Simulation summary

We ran PBEsol on r²SCAN geometries on Mn diffusion by exchange with a vacancy in dimolybdenum carbide [Pbcn] (substituting for Mo, with an Mo vacancy partner, cell setting a < c < b) and found that its μ(Mn) at the transition state is 2.31 μB.